Computed values

According to PBEsol on HSE06 geometries, the C_O–Si_Hf pair in monoclinic HfO2 (charge +1, spin 1/2, on the O site with 4 Hf at a mean 2.20 Å, about C1 symmetry, nucleus: Hf with 7 O at 2.02 to 2.30 Å, 3.19 Å from the atom with the most spin) (remark: this charge is never the stable one; the isotropic part lacks core polarization) has a ¹⁷⁷Hf isotropic hyperfine parameter a_iso of 17.9 MHz and a ¹⁷⁷Hf anisotropic hyperfine parameter b (A∥ = a + 2b) of 1.38 MHz.